Formula, Theory, Remark, Nearest-neighbour distance to Ag at the foot of the step [Å], Bader charge at the step's foot [e], Unsigned Hirshfeld atomic spin moment at the foot of the step [Bohr magnetons]
single Fe atom adsorbed at a close-packed step of Ag(100), r2SCAN+rVV10, "the adatom is metastable, as it's lower once it enters or rearranges the surface", 2.60, 0.39, 3.38